First-principles data

tetragonal ZrO2, +1% [110] uniaxial strain by PET-MAD-S 1.6 (machine-learned potential) => energy relative to the unstrained cell 1.462 meV/atom, uniaxial stress, positive in tension 4.116 GPa
Li2MnN2 [P-3m1], +0.75% [1-100] uniaxial strain by PET-OMat-S (machine-learned potential) => energy relative to the unstrained cell 0.457 meV/atom, uniaxial stress, positive in tension 2.325 GPa
FeGeSi [Cmmm], -3% (001) biaxial strain by PBEsol (remark: doubtful) => energy relative to the unstrained cell 30.52 meV/atom
TaO2F [P42/mmc], +3% (001) biaxial strain by PET-OMat-S (machine-learned potential) => energy relative to the unstrained cell 36.43 meV/atom, mean in-plane stress, positive in tension 11.76 GPa
Cu2WS4 [P-42m], +1.5% (001) biaxial strain by rev-vdW-DF2 => energy relative to the unstrained cell 3.758 meV/atom, mean in-plane stress, positive in tension 1.681 GPa
ordered GaSe0.5S0.5 [P-6m2], -1% [1-100] uniaxial strain by PET-OMAD-S+D3(BJ) (machine-learned potential) => energy relative to the unstrained cell 0.687 meV/atom, uniaxial stress, positive in tension -1.041 GPa
ordered AlP0.25As0.5Sb0.25 [Pm], -0.75% (010) biaxial strain by PET-OMAD-S (machine-learned potential) => energy relative to the unstrained cell 1.100 meV/atom, mean in-plane stress, positive in tension -0.956 GPa
HfSnS2Se2 [P3m1], -4.5% biaxial (0001) strain at constant perpendicular cell length by PET-MAD-S 1.6+D3(BJ) (machine-learned potential) => energy relative to the unstrained cell 52.74 meV/atom, mean in-plane stress, positive in tension -8.292 GPa
tetragonal CsO2 [I4/mmm], -1% biaxial strain in the (001) plane by SevenNet-l3i5 (machine-learned potential) => energy relative to the unstrained cell 0.714 meV/atom, mean in-plane stress, positive in tension -0.479 GPa
Mg2SO [P4/mmm], +1% biaxial strain in the (001) plane by PBEsol => energy relative to the unstrained cell 1.687 meV/atom, mean in-plane stress, positive in tension 2.044 GPa
MnMoGe2 [P21], -1% (001) biaxial strain by MACE-MPA-0 (machine-learned potential) => energy relative to the unstrained cell 2.291 meV/atom, mean in-plane stress, positive in tension -2.503 GPa
LiF2H [R-3m], -2% (0001) biaxial strain by PBE => energy relative to the unstrained cell 2.832 meV/atom, mean in-plane stress, positive in tension -1.802 GPa
ordered GaTe0.25Se0.75 [P-3m1], strained +6.75% in shear between [11-20] and [0001] by rev-vdW-DF2 => energy relative to the unstrained cell 2.536 meV/atom, shear stress 0.384 GPa
ordered Hg0.5Mg0.5S [P3m1], +1% [0001] uniaxial strain by BLYP => energy relative to the unstrained cell 0.530 meV/atom, uniaxial stress, positive in tension 0.644 GPa
PbSe, isolated sheet, uniaxial strain of +1% in the sheet plane, transverse to the shortest primitive vector by PET-OMat-S (machine-learned potential) => energy relative to the unstrained cell 0.450 meV/atom, uniaxial stress, positive in tension 0.304 N/m
Ag2CuAl [P3m1], +0.8% [11-20] uniaxial strain by EAM (force field) => energy relative to the unstrained cell 0.310 meV/atom, uniaxial stress, positive in tension 0.776 GPa
ordered Cd0.5Zn0.5S0.75Se0.25 [P3m1], +0.5% [0001] uniaxial strain by MACE-MPA-0 (machine-learned potential) => energy relative to the unstrained cell 0.159 meV/atom, uniaxial stress, positive in tension 0.420 GPa
ScInN2 [P3m1], +0.75% biaxial strain in the (0001) plane by PBEsol => energy relative to the unstrained cell 0.978 meV/atom, mean in-plane stress, positive in tension 1.457 GPa
InGa4Al3N8 [Cm], +3% uniaxial strain along [001] by SevenNet-0 (machine-learned potential) => energy relative to the unstrained cell 7.831 meV/atom, uniaxial stress, positive in tension 7.172 GPa
Sc2InN3 [P-3m1], +1.2% biaxial strain in the (0001) plane by PBE => energy relative to the unstrained cell 4.222 meV/atom, mean in-plane stress, positive in tension 5.029 GPa
CdZn2O3 [Cm], -1% [010] uniaxial strain by PBEsol => energy relative to the unstrained cell 0.458 meV/atom, uniaxial stress, positive in tension -0.807 GPa
ordered Ge0.125Si0.875 [R3], -1.5% biaxial (0001) strain at constant perpendicular cell length by Tersoff (force field) => energy relative to the unstrained cell 5.751 meV/atom, mean in-plane stress, positive in tension -3.398 GPa
Ta2NbN3 [P-6], +1% (0001) biaxial strain by SevenNet-l3i5 (machine-learned potential) => energy relative to the unstrained cell 3.932 meV/atom, mean in-plane stress, positive in tension 5.378 GPa
ordered Hf0.25Ti0.75O2 [P2], +2.25% (001) biaxial strain by PBE => energy relative to the unstrained cell 9.828 meV/atom, mean in-plane stress, positive in tension 6.404 GPa
SnSi3CGe3 [Cm], +1.5% uniaxial strain along [010], other dimensions held by GFN1-xTB (tight binding) => energy relative to the unstrained cell 1.785 meV/atom, uniaxial stress, positive in tension 1.990 GPa
SiGe [P-6m2], +0.8% uniaxial strain along [11-20] by PET-OMat-S (machine-learned potential) => energy relative to the unstrained cell 0.487 meV/atom, uniaxial stress, positive in tension 0.948 GPa
WO3 [Pm-3m], -0.5% biaxial strain in the (001) plane by PBE => energy relative to the unstrained cell 1.441 meV/atom, mean in-plane stress, positive in tension -3.390 GPa
ScGe2SbTe5 [P3m1], -2.4% biaxial (0001) strain at constant perpendicular cell length by B3LYP (remark: doubtful: it includes the strain energy of another functional's geometry) => energy relative to the unstrained cell 23.14 meV/atom
ordered In0.5GaAl0.5Se3 [R3], +1.6% (0001) biaxial strain by PET-MAD-S 1.6 (machine-learned potential) => energy relative to the unstrained cell 5.064 meV/atom, mean in-plane stress, positive in tension 2.219 GPa
Ti4NbN5 [I4/m], -3% (001) biaxial strain by r2SCAN => energy relative to the unstrained cell 44.31 meV/atom, mean in-plane stress, positive in tension -25.89 GPa
ordered GaAs0.5Sb0.5 [P3m1], +1% (0001) biaxial strain by PBE => energy relative to the unstrained cell 1.955 meV/atom, mean in-plane stress, positive in tension 1.166 GPa
VS2, isolated sheet, uniaxial strain of +3% in the sheet plane, transverse to the shortest primitive vector by PET-OMat-S (machine-learned potential) => energy relative to the unstrained cell 6.262 meV/atom, uniaxial stress, positive in tension 2.249 N/m